Computed values

| Compound | Symmetry | Method | Result |
|---|---|---|---|
| ordered Hf0.5Zr0.5O2 | No. 109 | DFT-r2SCAN | mean Bader charge (Hf) 2.74 e; mean Bader charge (Zr) 2.70 e; mean Bader charge (O) -1.36 e |
| Ge4 Ir3 Ni1 | No. 6 | DFT-r2SCAN | elastic constant (C46) 3.3 GPa |